## m-HfO2(-111) surface, modified from bare by replacing O with 2 F (0.8 nm⁻²), recoil ejection of HfF2 from the surface, outward-normal kick to the whole HfF2 group incl. shared ligands, 5 Hf-O and 3 F-Hf bonds to the surface, Hf 1.23 Å below the highest atom, 1.31 nm² cell, 0 K
r²SCAN results
remark: on a coarse k-mesh that may miss the band edges
theoretical band gap of the slab (before the kick): 4.59 eV

## low quartz (silicon dioxide), Li–N complex (Li_i–N_O), charge +1, spin 1/2, about C1 symmetry, nucleus: O with 2 Si at 1.61 to 1.62 Å, 2.65 Å from the atom with the most spin
r2SCAN on HSE06 geometries results
remark: in a test radical the isotropic part was over 25% off the all-electron value
isotropic ¹⁷O hyperfine coupling a: -12.0 MHz
axial ¹⁷O hyperfine coupling b (A∥ = a + 2b): -5.41 MHz